First-principles data

With PET-MAD-S 1.6 (machine-learned potential), we obtain for NiAs-type TiSe (space group P63/mmc) (-2% biaxial strain in the (11-20) plane) a wavenumber of the lowest-lying optical phonon at the Brillouin zone centre (negative if imaginary) of 178.8 cm⁻¹.

With HSE06, we obtain for La6Pb3O2 (lanthanum lead oxide) (space group I4/mmm) a wavenumber of the lowest-lying optical phonon at the Brillouin zone centre (negative if imaginary) of 37.83 cm⁻¹.

Calculations on TiGaSi (titanium gallium silicide) (space group Cmcm) (under 12 GPa) with r2SCAN yield a wavenumber of the lowest-lying optical phonon at the Brillouin zone centre (negative if imaginary) of 129.7 cm⁻¹.

With PBEsol, we obtain for Hf2GaO (space group R3m) a wavenumber of the lowest-lying optical phonon at the Brillouin zone centre (negative if imaginary) of 63.15 cm⁻¹.

Calculations on γ-CuTi-type TiAg (uniaxial strain ∥ [110]: +1.6%) with EAM (force field) yield a wavenumber of the lowest-lying optical phonon at the Brillouin zone centre (negative if imaginary) of 80.85 cm⁻¹.

Calculations on Cu2CdSnS2Te2 (space group Fmm2) with PET-OMat-S (machine-learned potential) yield a wavenumber of the lowest-lying optical phonon at the Brillouin zone centre (negative if imaginary) of 45.23 cm⁻¹, an average lattice thermal conductivity at 300 K of 2.802 W/(m·K) and a directionally averaged lattice thermal conductivity at 300 K without isotope scattering of 2.837 W/(m·K).

With r2SCAN, we obtain for Ga2NAs (space group P-4m2) ([110], [001] shear strain component = +3%) a wavenumber of the lowest-lying optical phonon at the Brillouin zone centre (negative if imaginary) of 68.65 cm⁻¹.

Calculations on Lu2CCl2 (space group R-3m) (at 4.5 GPa) with HSE06+D3(BJ) yield a wavenumber of the lowest-lying optical phonon at the Brillouin zone centre (negative if imaginary) of 101.8 cm⁻¹.